With HSE06 hybrid DFT, we obtain for the Ca-Hf pair (Ca(La)–Hf(Al)) in rhombohedral LaAlO3 (remark: shallow levels aren't counted) a highest stable charge state q_max of 1 e and a lower limit of the stable charge-state range of 0 e.